Calculated properties

We ran PBEsol ΔSCF on r2SCAN+rVV10 geometries on a C atom (in a molecule with no bond to the surface; bonded to 3 H and O; C-O 1.41 Å) of intact adsorbed Hf(OMe)4 on α-cristobalite SiO2 (101) with a trimethylsiloxy grafting density of 2.4 nm⁻² and a surface OH density of 2.4 nm⁻² (adsorbate coverage of 0.61 per nm²) (remark: its lab check passed, but had no case like this; one of several forms of this termination) and found that its core-level C 1s binding energy (from the vacuum level of the adsorbate-free surface, calibrated to one measured line) is 290.51 eV. We ran HSE06 ΔSCF on r2SCAN+rVV10 geometries on a C atom (bonded to O and Cr, and to O of the surface) of intact adsorbed Cr(CO)6 on hydroxylated monoclinic HfO2(-111) surface (2.3 terminal OH/nm², 2.3 bridging OH/nm²) (adsorbate coverage of 0.76 per nm²) (remark: its lab check passed, but had no case like this; a bond of the surface opens; less sure, as electrons probably drifted into a level that the hole pulls down) and found that its core-level C 1s binding energy (from the vacuum level of the adsorbate-free surface, calibrated to one measured line) is 292.62 eV. When a C atom (in C2H3O2; bonded to 2 O and C) of reacted acetic acid (split into C2H3O2 (on Al) and H (on O)) on bare amorphous Al2O3 (coverage 0.90 per nm²) is calculated with r2SCAN ΔSCF on r2SCAN+rVV10 geometries (remark: one small patch, and a learned potential made the glass; other products may be lower; less sure, as electrons probably drifted into a level that the hole pulls down), the core-level C 1s binding energy (from the vacuum level of the adsorbate-free surface, calibrated to one measured line) is 294.57 eV. When a C atom (bonded to 2 H, N and C) of intact adsorbed (3-aminopropyl)triethoxysilane on clean Ru(0001) (adsorbate coverage of 0.63 per nm²) is calculated with PBEsol ΔSCF on r2SCAN+rVV10 geometries (remark: its lab check passed, but had no case like this), the core-level C 1s binding energy (from the Fermi level, calibrated to one measured line) is 286.16 eV. When a C atom (bonded to 3 H and C) of intact adsorbed Pt(MeCp)Me3 on β-Si3N4 (0001) surface without adsorbates (adsorbate coverage of 0.67 per nm²) is calculated with PBEsol ΔSCF on r2SCAN+rVV10 geometries (remark: its lab check passed, but had no case like this; the surface is metastable, as it has a lower form; partly dissociated, with a bond stretched by over 18%; at best metastable, as a reacted form is lower), the core-level C 1s binding energy (from the vacuum level of the adsorbate-free surface, calibrated to one measured line) is 291.12 eV.